{"formula": "intermetallic SrZrRh2", "sg": "No. 123", "xc": "DFT-r2SCAN", "interband imaginary permittivity ε″ at 3 eV": 11, "interband imaginary permittivity ε″ at 5 eV": 9.8}
{"formula": "intermetallic YPd4Zn2Al", "sg": "No. 166", "xc": "DFT-r2SCAN", "interband imaginary permittivity ε″ at 3 eV": 6.6, "interband imaginary permittivity ε″ at 5 eV": 5.8}
{"formula": "Hf3ZrN (hafnium zirconium nitride)", "sg": "No. 71", "xc": "DFT-r2SCAN", "interband imaginary permittivity ε″ at 0.5 eV": 66, "interband imaginary permittivity ε″ at 0.75 eV": 55, "interband imaginary permittivity ε″ at 1 eV": 41, "interband imaginary permittivity ε″ at 1.25 eV": 28, "interband imaginary permittivity ε″ at 1.5 eV": 22, "interband imaginary permittivity ε″ at 2 eV": 18}
{"formula": "Ca2CuAu3Ga4", "sg": "P-4m2", "xc": "DFT-r2SCAN", "interband imaginary permittivity ε″ at 0.5 eV": 122, "interband imaginary permittivity ε″ at 0.75 eV": 47, "interband imaginary permittivity ε″ at 1 eV": 27, "interband imaginary permittivity ε″ at 1.25 eV": 21, "interband imaginary permittivity ε″ at 1.5 eV": 15, "interband imaginary permittivity ε″ at 2 eV": 18}